{"formula": "Co2CrMo4W5", "sg": "#12", "xc": "DFT (PBEsol)", "formation energy [eV per atom]": 0.28}
{"formula": "Co13Pd2", "sg": "#2", "xc": "DFT (r2SCAN)", "formation energy [eV per atom]": 0.02}
{"formula": "C5CrMo2W2", "sg": "#8", "xc": "mBEEF", "remark": "doubtful: it includes the strain energy of another functional's geometry", "formation energy [eV per atom]": 0.00}
{"formula": "α-Mn2O3", "sg": "#206", "experimental value": "formation enthalpy -959 kJ/mol (bixbyite, 298 K)", "xc": "OFR2", "formation energy [eV per atom]": -1.84}
{"formula": "CuAl2S3I", "sg": "Cm", "xc": "vdW-DF-C09", "remark": "doubtful: it includes the strain energy of another functional's geometry", "formation energy [eV per atom]": -0.97}
{"formula": "CdNi2Se5Zn2", "sg": "#119", "xc": "optB88-vdW", "remark": "doubtful: it includes the strain energy of another functional's geometry", "formation energy [eV per atom]": -0.37}
{"formula": "ordered MoS0.5Se1.25Te0.25", "sg": "#156", "xc": "DFT-LDA", "formation energy [eV per atom]": -0.73}
{"formula": "BaGa5Ir2", "sg": "#71", "xc": "vdW-DF-cx", "formation energy [eV per atom]": -0.48}
{"formula": "TaMo6Cr", "sg": "Cmmm", "xc": "hybrid DFT (HSE06)", "formation energy [eV per atom]": 0.12}
{"formula": "Al2Hf2Ir2MnNi", "sg": "#115", "xc": "RPA@r2SCAN", "remark": "doubtful: it includes the strain energy of another functional's geometry", "formation energy [eV per atom]": -0.78}
{"formula": "Ti3NbFe2", "sg": "P4/mmm", "xc": "hybrid DFT (HSE06)", "formation energy [eV per atom]": 0.04}
{"formula": "NbS6W2", "sg": "#8", "xc": "r2SCAN+D3(BJ)", "formation energy [eV per atom]": -1.08}
{"formula": "CrN4V2W", "sg": "#187", "case": "P-6m2-type order, 9% pairs of dissimilar atoms", "xc": "DFT (PBEsol)", "formation energy [eV per atom]": -0.97}
{"formula": "Bi2GeSe2Te2", "sg": "#166", "xc": "DFT (r2SCAN)", "formation energy [eV per atom]": 0.03}
{"formula": "Al6CoCu3", "sg": "#156", "xc": "PET-OMat-S (machine-learned potential)", "formation energy [eV per atom]": -0.30}
{"formula": "AsCCuS", "sg": "#160", "xc": "hybrid DFT (HSE06)", "formation energy [eV per atom]": 0.67}
{"formula": "Se2Zr3", "sg": "#139", "xc": "rVV10", "formation energy [eV per atom]": -1.01}
{"formula": "GaSnTi4", "sg": "#187", "xc": "DFT (r2SCAN)", "formation energy [eV per atom]": -0.40}
{"formula": "ordered Ru2Si1.5Ge1.5", "sg": "#21", "xc": "MS1", "remark": "doubtful: it includes the strain energy of another functional's geometry", "formation energy [eV per atom]": -0.43}
{"formula": "H6PdSr", "sg": "#166", "xc": "DFT (r2SCAN)", "formation energy [eV per atom]": -0.31}
{"formula": "La6GePb2", "sg": "Amm2", "xc": "DFT (PBEsol)", "formation energy [eV per atom]": -0.56}
{"formula": "Bi2Ni9Zn", "sg": "#123", "xc": "MS0", "remark": "doubtful", "formation energy [eV per atom]": 0.09}
{"formula": "Co6FeNiPd2", "sg": "#38", "xc": "DFT (r2SCAN)", "formation energy [eV per atom]": 0.03}
{"formula": "Cu2NbRh2W", "sg": "#44", "xc": "PET-OMat-S (machine-learned potential)", "formation energy [eV per atom]": 0.04}
{"formula": "LuNiSi", "sg": "#109", "xc": "DFT (r2SCAN)", "formation energy [eV per atom]": -0.82}
{"formula": "InS3Sc", "sg": "#36", "xc": "PET-OMAD-S+D3(BJ) (machine-learned potential)", "formation energy [eV per atom]": -1.33}
{"formula": "ordered LaAs0.8P0.2", "sg": "#139", "xc": "DFT (r2SCAN)", "formation energy [eV per atom]": -1.85}
{"formula": "Zn3PbCd6S2Te8", "sg": "P1", "xc": "DFT (r2SCAN)", "formation energy [eV per atom]": -0.55}
{"formula": "Ba6MgLi", "sg": "I4/mmm", "xc": "r2SCAN+SOC", "formation energy [eV per atom]": 0.00}
{"formula": "AlFePt", "sg": "#194", "xc": "BEEF-vdW", "formation energy [eV per atom]": -0.53}
{"formula": "ordered Mg0.5Hg0.25Zn0.25Se0.25Te0.75", "sg": "#25", "xc": "PET-OMat-S (machine-learned potential)", "formation energy [eV per atom]": -0.64}
{"formula": "HfZr2N3", "sg": "P21/m", "xc": "DFT (PBEsol)", "formation energy [eV per atom]": -1.92}